Sr$_2$Zr$_5$N$_8$ (Cm) | r2SCAN | net magnetic moment μ 0.0 μB per atom
Co$_3$Si (Pmmm) | r2SCAN | net magnetic moment μ 1.1 μB per atom
Hf$_3$Ge$_4$SbTe (Cmcm) | r2SCAN | net magnetic moment μ 0.0 μB per atom
BeZnGe$_2$As$_4$ (Pc) | r2SCAN | net magnetic moment μ 0.0 μB per atom
marshite (CuI) | r2SCAN+rVV10 | net magnetic moment μ 0.0 μB per atom
EuZnIn$_{12}$Se$_7$S$_7$ (R3) | r2SCAN+rVV10 (remark: the magnetic order is undecided) | net magnetic moment μ 0.2 μB per atom
MgCdZn3O5 (P21/c) | HSE06 | net magnetic moment μ 0.0 μB per atom
ScNiPd$_4$Pt$_8$ (P$\bar{1}$) | r2SCAN | net magnetic moment μ 0.2 μB per atom
KSr2Ta4Ru8Sn4 (P4/mmm) | r2SCAN+rVV10 | net magnetic moment μ 0.0 μB per atom
YMg$_5$SiH (P4/nmm) | r2SCAN | net magnetic moment μ 0.0 μB per atom
Th$_2$RhCu$_2$ (Cmcm) | PBEsol | net magnetic moment μ 0.0 μB per atom
CuReO$_4$ (Fd$\bar{3}$m) | r2SCAN | net magnetic moment μ 0.0 μB per atom
TaNiPd$_4$Au$_4$ (Cmmm) | PBEsol | net magnetic moment μ 0.0 μB per atom
ordered BeSe$_{0.5}$S$_{0.5}$ (Pmn2$_1$) | HSE06 | net magnetic moment μ 0.0 μB per atom
KPt (Pm$\bar{3}$m) | r2SCAN | net magnetic moment μ 0.0 μB per atom
Ti$_3$O$_4$ (Cmmm) | r2SCAN | net magnetic moment μ 0.0 μB per atom
MgPt (P63/mmc) | r2SCAN | net magnetic moment μ 0.0 μB per atom
SmAgS2 (Pnma) | r2SCAN (remark: 4f moments left out) | net magnetic moment μ 0.0 μB per atom
RbLaSi2Te2O12 (C2) | r2SCAN+rVV10 | net magnetic moment μ 0.0 μB per atom
Na$_2$Ti$_4$O$_9$ (P$\bar{3}$c1) | r2SCAN | net magnetic moment μ 0.0 μB per atom
Pb9TiO11 (P4) | r2SCAN+rVV10 | net magnetic moment μ 0.0 μB per atom
wurtzite ZnS (P63mc) | HSE06 | net magnetic moment μ 0.0 μB per atom
MgAl$_2$Te$_4$ (R$\bar{3}$m) | rev-vdW-DF2 | net magnetic moment μ 0.0 μB per atom
bridgmanite (MgSiO$_3$) | r2SCAN | net magnetic moment μ 0.0 μB per atom